First-principles data

Within r²SCAN+rVV10, a wurtzite AlN(0001) film sandwiched between two Al(111) electrodes under short-circuit boundary conditions (8 cation planes thick, fcc Al strained to fit the film, abrupt single-domain model, polarized from bottom to top, with one N vacancy in the layer of cation plane 4 from the bottom, one per 58 Å², neutral cell) (remark: not checked against measurements; an electrode reconstructed) is found to have a vacancy creation energy referred to N₂ at 0 K, with no correction of 6.02 eV, a ΔNe (Bader, defect to bottom electrode's own atoms) of 0.34 and a Bader electron transfer ΔN (defect → top-electrode atoms) of -0.09. Within LDA on r²SCAN+rVV10 geometries, an orthorhombic (Pca2_1) HfO₂(111) ferroelectric capacitor with Ru(0001) electrodes at zero bias (6 cation planes thick, hcp Ru strained to fit the film, abrupt single-domain model, polarization counted from cubic fluorite, polarized from bottom to top, with one O vacancy just under cation plane 6 from the bottom (by its place in the cubic fluorite), on a site that is fourfold in the bulk, one per 45 Å², neutral cell) (remark: not checked against measurements; the vacancy moved to another sort of site, and these values are for that one) is found to have a vacancy creation energy referred to O₂ at 0 K, with no correction of 4.43 eV.